formula, symmetry, case, experiment, method, remark, result
NbWS₃Te, "P3m1, trigonal", "niobium-site iron, substituted fraction x = 1/4", -, SevenNet-0 (machine-learned potential), doubtful: it includes the strain energy of another functional's geometry, substitution energy 0.88 eV
TiGeSi, C2/c, "(001) surface, 4.4 Å film", -, PW91, -, work function 3.64 eV
cadmium gallium sulfide CdGa₂S₄, "C2, monoclinic", -, "CdGa2S4 (I-4): band gap = 3.44 eV (single crystal, photoelectric measurements)", HSE06@PBE, -, computed band gap 3.22 eV
VTeSe, -, "vanadium-site tantalum in a sheet, x_Ta = 8.33%", -, DFT (LDA), doubtful, work function 5.11 eV